Computed values

Compound; Symmetry; Case; experiment; Method; Remark; Result
LiCuAl2; F-43m; (110) surface; -; DFT-PBEsol; -; work function φ 4.09 eV
Zr3O3N2; Cm; -; -; DFT-r2SCAN; -; volume 14.3 Å^3/atom
(201) K2MgTiO4 surface; #29; -; -; r2SCAN+rVV10; -; E_surf 0.93 J m-2
Sm2OS2; #14; -; -; DFT-r2SCAN; -; bulk modulus B 93 GPa
(011) weberite-type La3TaO7 surface; #63; against: InP; -; band alignment (HSE06, as a correction to r2SCAN+rVV10); -; "ΔEc relative to InP (HSE06, most stable surface) 2.74 eV; HSE06 hole injection barrier from InP at the lowest-energy surface 1.05 eV; minimum band offset relative to InP (HSE06) 1.05 eV"
HgMo7Si14N28; #174; -; -; DFT-HSE06; -; bandgap calculated with spin–orbit coupling (SOC) 2.32 eV
Sr4Ce4O11(O2); #1; -; -; derived from HSE06, and from the study of self-trapping (r2SCAN, with the carrier's self-interaction removed), with any spin-orbit correction; -; calculated energy gap, corrected for any spin-orbit coupling, minus the depth of the self-trapped hole (STH) state measured from the VBM 1.87 eV
(211) LiCu2PSe4 surface; #82; -; -; r2SCAN+rVV10; may be polar; E_surf 0.53 J m-2
TiTa3O6; #148; -; -; DFT-r2SCAN; -; "calculated smallest direct band-gap energy Eg,dir 0.80 eV; bandgap calculated with spin–orbit coupling (SOC) 0.69 eV"
ordered Hf0.4Zr0.2Ti0.4OsIrAl; #99; -; -; DFT-r2SCAN; -; bulk modulus B 241 GPa
GaF3; #194; -; "GaF3 (R-3c): band gap = 9.8 eV; GaF3 (rhombohedral, R-3c): band gap = 9.6 eV"; DFT-HSE06; -; "calculated smallest direct band-gap energy Eg,dir 7.50 eV; bandgap calculated with spin–orbit coupling (SOC) 7.49 eV"
BaSrSiO4; P3; (0001) surface; -; DFT-r2SCAN; may be polar; E_surf 1.55 J m-2
LiCdAl3Si3O12; #147; -; -; DFT-r2SCAN; -; bulk modulus B 104 GPa
Rb2ScInO4; P-3m1; (10-12) surface; -; DFT-r2SCAN; about 0.8 eV less on a face of like energy; "semilocal ionization energy 4.76 eV; semi-local DFT electron affinity (EA) 1.43 eV"
(10-10) Cd(SH)Br surface; #186; -; -; r2SCAN+rVV10; -; E_surf 0.30 J m-2
MgNi2Sn; Fm-3m; -; -; DFT-r2SCAN; -; net magnetic moment μ 0.00 μB per atom
(0001) BSe surface; #186; -; -; DD-RSH-CAM, as a correction to r2SCAN+rVV10; -; "ionisation energy (DD-RSH-CAM) 5.21 eV; DD-RSH-CAM electron affinity 2.52 eV"
AcI3; #194; -; -; DFT-HSE06; -; calculated Eg 2.95 eV
Sc2Ti6TaN9; #162; -; -; DFT-r2SCAN; -; bulk modulus B 281 GPa
Li7NbO6; #146; -; -; DFT-HSE06; -; formation energy per atom -2.22 eV/atom
Cu2Th3S7; #173; -; -; DFT-r2SCAN; -; calculated Eg 1.31 eV
HfZrNi6; Fm-3m; (100) surface, no spin; -; DFT-PBEsol; -; E_surf 2.40 J m-2
ordered CuAlTe0.25S1.75; #6; -; -; SCAN; -; volume 19.2 Å^3/atom
FrGaTe2; #140; -; -; r2SCAN+rVV10; -; "shear modulus G 11 GPa; elastic modulus 28 GPa"
(100) Ti4F15 surface; #4; -; -; r2SCAN+U+rVV10; -; E_surf 0.21 J m-2
TaSe5; #63; -; -; r2SCAN+D4; -; formation energy per atom -0.44 eV/atom
Th5N4H8; #166; -; -; DFT-HSE06; -; calculated Eg 0.49 eV
CuAl2O4; P4122; -; -; r2SCAN+U; -; "maximum magnetic moment on an individual atom 0.72 μB; μ_0M_s 0.00 T; energy change from FM to the most stable non-FM ordering -14 meV per magnetic atom"
NaIrSeS; #156; -; -; DFT-HSE06; -; "calculated smallest direct band-gap energy Eg,dir 2.16 eV; bandgap calculated with spin–orbit coupling (SOC) 2.02 eV"
Ca2CuGa2As3; #187; -; -; r2SCAN+rVV10; -; bulk modulus B 67 GPa
Ge2SiN4; P21/m; (101) surface; -; DFT-r2SCAN; -; ionization potential (IP) 5.47 eV
ordered AlSb0.5As0.5; #31; -; -; DFT-HSE06; -; calculated Eg 1.59 eV